{"formula": "gas-phase abstraction by H from Cu(N,N'-dimethylacetamidinate), giving Cu(CH₃NC(CH₃)NCH₂) + H₂", "case": "Me-amd: N,N'-dimethylacetamidinate", "xc": "ωB97X-D3(BJ)", "Hirshfeld charge on the Cu in the first product [e]": 0.34, "H-H distance (new bond in the second product) [Å]": 0.76, "H-H Mayer bond order (new bond in the second product)": 1.00}